Calculated properties

1. Zr2As3Se (space group P4mm, #99): DFT-r2SCAN bulk elastic modulus 116 GPa
2. Mg2V4O9 (space group P-1, #2): r²SCAN+U bulk elastic modulus 196 GPa
3. Hf2ZnSb3 (space group P-4m2): DFT-r2SCAN bulk elastic modulus 97 GPa
4. Y4ThN5 (space group I4/m, #87): DFT-r2SCAN bulk elastic modulus 172 GPa
5. Pd2SnSe3 (space group P-3m1, #164): DFT-r2SCAN bulk elastic modulus 61 GPa
6. RaSi6N8 (space group Imm2): DFT-r2SCAN bulk elastic modulus 174 GPa
7. BeInGaSe4 (space group I-4, #82): r²SCAN+rVV10 bulk elastic modulus 47 GPa
8. Li2Ni2GaAlO6 (space group C2, #5): r²SCAN+U bulk elastic modulus 172 GPa
9. PrPd4Sb2 (space group P42/mnm): DFT-r2SCAN bulk elastic modulus 123 GPa
10. Cd2Sn2Bi3P (space group C2, #5): r²SCAN+rVV10 bulk elastic modulus 39 GPa
11. Ta4NiGa (space group P4/mcc, #124): DFT-r2SCAN bulk elastic modulus 214 GPa
12. Zn2SiSe4 (space group I-42m, #121): DFT-r2SCAN bulk elastic modulus 43 GPa